RuP2O7 (P21, monoclinic) / r2SCAN / mass density: 3.58 g/cm³ / cohesive energy: 5.22 eV per atom
Ba2NiMn2O5 (I-4m2, tetragonal) / r2SCAN / degree of spin polarisation of a current flowing in the best direction: 0.0 % / maximum altermagnetic splitting ΔE_max: 0.00 eV / mean altermagnetic band splitting: 0.000 eV
MnNiP (Pnma, orthorhombic) / PBE / cell volume per atom: 11.4 Å^3/atom
Cs2NaPdCl6 (P4/mmm, tetragonal) / r²SCAN+rVV10 / heat of formation: -1.71 eV per atom
Li2TiO3 (C2/m, monoclinic) / HSE06 / computed VBM–CBM gap: 4.81 eV
ScHfFe4 (F-43m, cubic), transition: Curie / PBE linear response, Monte Carlo / T_C (linear response): 849 K
tetragonal LaOF / r²SCAN0 / computed minimum direct band gap: 7.47 eV / mass density: 6.02 g/cm³ / formation energy ΔE_cp relative to the most competing phases: -60 meV per atom; vs experiment: LaOF (CaF2 type, Fm-3m): density 6 g/cm³ (X-ray density from lattice constants, X-ray diffraction)
HeK2SiF6 (Fm-3m, cubic) / Slack's formula on r²SCAN+rVV10's elastic constants / lattice thermal conductivity estimated with the Slack equation at 300 K: 1.0 W m⁻¹ K⁻¹